With rev-vdW-DF2, we obtain for the band of the O-H stretch of OH bonded to Si (one mode per cell) at the reacting site after the step O-HfCl3* + H2 → O-HfHCl2* + HCl (earlier: HfCl4 binds at O-H and loses Cl as HCl) on (101) surface of α-cristobalite SiO2 with 4.9 Q³ silanols/nm² (1.6 nm² surface cell) (remark: such values missed their lab check in r2SCAN+rVV10; the product may have lower forms) a harmonic wavenumber of 3666 cm-1.